According to HSEsol, a slab model of the (100) surface of CsBi2F7 (thickness ≈ 7 Å, indices referred to the ordered cell, Cl substituted for the outermost F) has an E_vac − E_CBM of 3.47 eV. According to HSE06+D3(BJ), bismuth on the selenium site (site 1 of 3) in Hf2Ti2S5Se3 in Pm (substitution level 1/6) has a ΔE_sub of 2.63 eV. At the PET-OMat-S (machine-learned potential) level, Ba6Au3Sb2As in Immm shows a bulk modulus of 31 GPa. According to GGA-PBEsol, a neutral oxygen interstitial in GaTaO4 in Pnc2 (24-atom simulation cell, with respect to the elemental phases) has a formation energy of 1.56 eV. According to GGA-PBEsol, CsKHgTe in P4222 has a heat of formation of -0.73 eV atom⁻¹. According to PET-OMAD-S (machine-learned potential), Al5P3Sb2 in Imm2 has a heat of formation of -0.35 eV atom⁻¹. At the HISS+SOC level, LaAs2 in P21/c shows a calculated minimum direct band gap of 1.401 eV. According to PBEsol+SOC, MgNiN in P4/mmm has an average DOS within approximately ±0.2 eV of the Fermi level of 0.607 states/eV per atom, a largest local magnetic moment (spin contribution) of 0.246 μ_B and a maximum on-site orbital magnetic moment (absolute value) of 0.020 μ_B. At the rVV10 level, C substituting for Se in 2H-TaSe2 in P63/mmc (1 in 16) shows an average DOS within approximately ±0.4 eV of the Fermi level of 0.529 states/eV per atom. According to r2SCAN meta-GGA, copper on the cobalt site in inverse Heusler Fe2CoGe (Cu doping level: 25%) has an average DOS within approximately ±0.4 eV of the Fermi level of 0.464 states/eV per atom, a spin polarization near E_F of -17.49 %, a total spin moment m_s of the cell of 22.05 μ_B and a largest local magnetic moment (spin contribution) of 2.802 μ_B. At the PET-OMAD-S+D3(BJ) (machine-learned potential) level, Ga2Te5 in Cmc21 shows a mean atomic volume of 28.4 A^3/atom. According to DFT-LDA, Cd2HgO3 in Imm2 has a bulk modulus of 111 GPa. At the r²SCAN+D3(BJ) level, a neutral Nb-on-Te antisite in Nb3Te2 in I4/mmm (25-atom cell, Te-rich) shows a formation energy of 3.33 eV. According to r2SCAN meta-GGA, MgHgSe2 in I-42d has a unit-cell edge length a of 6.042 Å and a c lattice constant of 12.19 Å. According to GGA-PBEsol, BaCuSn3 in I4mm has a unit-cell edge length a of 4.901 Å, a c lattice constant of 10.85 Å, a ρ of 7.103 g/cm3, a mean nearest-neighbor separation of 2.826 Å and a shortest nearest-neighbor distance of 2.592 Å. According to HISS, a neutral phosphorus antisite on the copper site in YCu4P2 in P42/mnm (28-atom simulation cell) has an average DOS within approximately ±0.4 eV of the Fermi level of 0.159 states/eV per atom. According to GGA-PBEsol, the (11-20) surface of SrHOCl in P63mc (d_slab = 10.3 Å) has an E_vac − E_CBM of 1.53 eV. According to GGA-PBEsol, Pt2Co5Cu in Cmmm has a magnetic moment per atom of 1.14 μ_B/atom. At the DFT-LDA level, copper on the titanium site in TiS2 in P-3m1 (substitution level 1/9) shows an average DOS within approximately ±0.4 eV of the Fermi level of 0.366 states/eV per atom, a total spin moment m_s of the cell of 0.002 μ_B and a largest local magnetic moment (spin contribution) of 0.000 μ_B. At the SOGGA level, tungsten on the molybdenum site in Nb2MoSi2 in P4/mbm (substitution level 1/6) shows a ΔE_sub of 0.27 eV. At the GGA-PBEsol level, AgIn in P21/m shows an average DOS within approximately ±0.2 eV of the Fermi level of 0.298 states/eV per atom and a mean Fermi velocity ⟨v_F⟩ of 10.88 10⁵ m/s. According to HSE06 hybrid DFT, GeSi13 in C2 has a calculated largest spacing between adjacent energy levels near the Fermi level of 1.107 eV and a calculated E_LUMO − E_HOMO of 1.107 eV. At the r²SCAN+SOC level, SrCa3Ag4 in Pmm2 shows an average DOS within approximately ±0.4 eV of the Fermi level of 0.533 states/eV per atom. At the r2SCAN meta-GGA level, Ti8SnGeN4O2 in Imm2 shows a ρ of 5.902 g/cm3, a mean nearest-neighbor separation of 2.183 Å, a unit-cell edge length a of 3.040 Å, a cell length b of 23.31 Å, a c lattice constant of 5.260 Å and an average distance d_avg from Sn to the 12 nearest atoms of 2.944 Å. According to r2SCAN meta-GGA, platinum on the cobalt site in CaRuCoSi2 in I-4m2 (substitution level 1/5) has a unit-cell edge length a of 4.044 Å, a c lattice constant of 9.839 Å, an average nearest-neighbor distance at the 4-coordinate dopant site of 2.434 Å and a relative change in mean atomic volume of 1.171 %. According to r2SCAN meta-GGA, the (11-20) surface of HfTiN2 in P63/mmc (6.1 Å film) has a work function Φ of 3.46 eV. According to r2SCAN meta-GGA, the (110) surface of SrLaAgIn in F-43m (d_slab = 8.2 Å) (remark: doubtful) has an average DOS within approximately ±0.2 eV of the Fermi level of 0.784 states/eV per atom. According to r²SCAN+D3(BJ)-ATM, Mo3VS6Se2 in Imm2 (remark: doubtful) has an average DOS within approximately ±0.4 eV of the Fermi level of 0.288 states/eV per atom. According to GGA-PBEsol, BeZn2Te2Se in Cm has an electron effective mass m* of 0.14 m_e. According to SCAN+rVV10, the (110) surface of MgY2Sc in P4mm (7.4 Å film) has a work function Φ of 3.17 eV. At the r²SCAN+rVV10 level, a neutral Al-on-Hf antisite in YHfNi2Al4 in Amm2 (32-atom cell) shows an average DOS within approximately ±0.4 eV of the Fermi level of 0.331 states/eV per atom. According to GGA-PBEsol, the (100) surface of MgAg2SiTe4 in I-42m (d_slab = 15.7 Å) has an E_vac − E_CBM of 4.86 eV.